DFT results

ordered Mg0.25Cd0.75Se0.25Te0.75 (Pmm2, no. 25), +2% uniaxial strain along [010], other dimensions held; vdW-DF-cx; theoretical smallest direct gap 0.736 eV
C6N4 (P21/c), at 1 GPa; HSEsol; theoretical smallest direct gap 2.893 eV
CsRb2InBr3Cl (Pm, no. 6), +0.8% biaxial strain in the (001) plane; HSE06 hybrid DFT; theoretical smallest direct gap 4.212 eV
Cs2WO2S2 (C2/c, no. 15), -0.75% biaxial strain in the (001) plane; r2SCAN meta-GGA; theoretical smallest direct gap 3.190 eV
SiSe2 (Ibam), at 8 GPa; HSE06+D3; theoretical smallest direct gap 2.484 eV
potassium rubidium bismuth fluoride K2RbBiF6 (R3, no. 146); DD-RSH-CAM; theoretical smallest direct gap 9.400 eV
P (P2/m); rVV10 (remark: doubtful: the gap is so narrow that the bands may be crossed or inverted); theoretical smallest direct gap 0.170 eV [measured: P (A17, Cmce): band gap = 0.3 eV]
AgAlCl3Br (P1); HISS+SOC; theoretical smallest direct gap 5.746 eV